First-principles data

interstitial oxygen in amorphous InGaZnO<sub>4</sub>, site with a peroxo group for q = 0, binding Ga (1.91 Å) and In (2.63 Å) through one O, and two In (2.17, 2.24 Å) through the other
functional: HISS
remark: a learned potential made the glass; not checked against measurements, and a related check on crystals missed; a single hole may be bound too weakly; one site in one model; includes a lasting rearrangement of the glass; a lower form of another sort isn't counted
effective correlation energy U: -1.14 eV